[r2SCAN with HSE06's shift] amorphous Ge8As28Te40Se24 (remark: a learned potential made the glass): refractive index at 1550 nm = 3.591
[r2SCAN+rVV10] amorphous Si64B36 (density 2.283 g/cm³) (remark: a learned potential made the glass): Young's modulus = 138 GPa, mean coordination = 4.54, mean bond length = 2.131 Å, formation energy = 0.305 eV/atom, pressure = -3.1 GPa
[r2SCAN+rVV10] amorphous B35N35H30 at 2.895 g/cm³ (remark: a learned potential made the glass): Young's modulus = 465 GPa, mean coordination = 3.81, mean bond length = 1.525 Å, formation energy = -0.537 eV/atom, pressure = 33 GPa
[DFT (r2SCAN)] amorphous W70Nb12B18 (remark: a learned potential made the glass): density = 15.92 g/cm³, mean coordination = 12.2, mean bond length = 2.782 Å, formation energy = 0.176 eV/atom
[r2SCAN+rVV10] amorphous Hf0.75Lu0.25O0.75N0.75 (remark: a learned potential made the glass): density = 10.06 g/cm³, Young's modulus = 166 GPa, mean coordination of the cations = 5.80, mean bond length = 2.173 Å, formation energy = -2.71 eV/atom
[r2SCAN with HSE06's shift] amorphous 59SiO2·20.5Al2O3·20.5MgO (remark: a learned potential made the glass): calculated Tauc gap = 6.19 eV, refractive index at 633 nm = 1.569
[r2SCAN with HSE06's shift] amorphous 66.7SiO2·20B2O3·13.3P2O5 (remark: a learned potential made the glass): calculated Tauc gap = 7.65 eV, refractive index at 633 nm = 1.497
[r2SCAN+rVV10] amorphous Sb50Ge10Te40 (remark: a learned potential made the glass): density = 5.912 g/cm³, Young's modulus = 24.7 GPa, mean coordination = 2.86, mean bond length = 2.857 Å, formation energy = 0.0622 eV/atom
[DFT (r2SCAN)] amorphous SiO1.405N0.396 (remark: a learned potential made the glass): static dielectric constant = 4.75
[r2SCAN+rVV10] amorphous Si0.5Al0.35Ca0.15O1.177N0.332 (remark: a learned potential made the glass): density = 2.815 g/cm³, Young's modulus = 121 GPa, mean coordination of the cations = 4.51, mean bond length = 1.891 Å, formation energy = -2.67 eV/atom
[r2SCAN with HSE06's shift] amorphous Si0.71B0.13Al0.08Y0.08O1.237N0.412 (remark: a learned potential made the glass): calculated Tauc gap = 5.33 eV, refractive index at 633 nm = 1.654
[r2SCAN+rVV10] amorphous Ge13Si20Sb37Te30 (remark: a learned potential made the glass): density = 5.271 g/cm³, Young's modulus = 32.0 GPa, mean coordination = 3.09, mean bond length = 2.678 Å, formation energy = 0.0985 eV/atom
[DFT (r2SCAN)] amorphous Ge47Si23Se30 (remark: a learned potential made the glass): static dielectric constant = 14.6
[r2SCAN with HSE06's shift] amorphous Sb43Ge7S42Se8 (remark: a learned potential made the glass): refractive index at 1550 nm = 3.254
[r2SCAN with HSE06's shift] amorphous 59.5ZnO·32.4GeO2·8.1In2O3 (remark: a learned potential made the glass): refractive index at 633 nm = 1.925
[r2SCAN+rVV10] amorphous 66.7SiO2·20K2O·13.3P2O5 (remark: a learned potential made the glass): density = 2.334 g/cm³, Young's modulus = 36.5 GPa, mean coordination of the cations = 4.92, mean bond length = 2.137 Å, formation energy = -2.72 eV/atom